{"formula": "Sb (antimony)", "case": "thin film exposing the (0001) face, about 15 Å thick, with Bi for the outermost Sb", "xc": "GGA-PBEsol", "electron work function [eV]": 3.7}
{"formula": "ordered Ta0.5Nb0.5B (010) surface", "sg": "#38", "case": "6.5 Å film", "xc": "GGA-PBEsol", "DOS near E_F (about ±0.2 eV) [states/eV per atom]": 0.663}
{"formula": "ScTaFe2 (110) surface", "sg": "#225", "case": "8.6 Å film", "xc": "GGA-PBEsol", "remark": "doubtful", "surface energy per unit area [J/m2]": 2.5}
{"formula": "BaPd2SbBi", "sg": "#25", "xc": "GGA-PBE", "DOS near E_F (about ±0.4 eV) [states/eV per atom]": 0.531}
{"formula": "NbSiC2", "sg": "#186", "case": "O_i (q = 0) center, 32-atom cell, from the pure elements", "xc": "SCAN", "remark": "doubtful: it includes the strain energy of another functional's geometry", "ΔE_f [eV]": -1.5}
{"formula": "CuO (cupric oxide)", "sg": "#131", "case": "(101) surface, 7.6 Å film", "xc": "GGA-PBE", "DOS near E_F (about ±0.2 eV) [states/eV per atom]": 0.698}
{"formula": "ordered Sn0.5Ge0.5S0.5Te0.5 (11-20) surface", "sg": "#160", "case": "6.2 Å film", "xc": "GGA-PBEsol", "electron affinity χ [eV]": 4.2}
{"formula": "2H-aluminum nitride (11-20) surface", "case": "6.3 Å film", "xc": "GGA-PBE", "mean NN distance [Å]": 1.828, "film thickness measured between the outermost atomic centers [Å]": 4.675, "minimum nearest-neighbour distance [Å]": 1.796}